Calculated properties

crystal  functional  remark  result
Bi diffusion along the Σ3 (111)[1-10] symmetric tilt grain boundary in fcc Cu  RPBE  the same calculation in r2SCAN missed its lab check  diffusion activation energy along [1-10], including any defect formation 1.21 eV; diffusion activation energy along [11-2], including any defect formation 1.21 eV; minimum activation energy over directions, referenced to bulk diffusion -0.05 eV; effective boundary activation energy with segregation, Qgb + E_seg, minus the bulk activation energy (lowest-Q direction) -0.02 eV
Re diffusion along the Σ7 (21-30)[0001] symmetric tilt grain boundary in hcp Ru  RPBE  the same calculation in r2SCAN missed its lab check  diffusion activation energy along [0001], including any defect formation 2.28 eV; diffusion activation energy along [4-510], including any defect formation 3.33 eV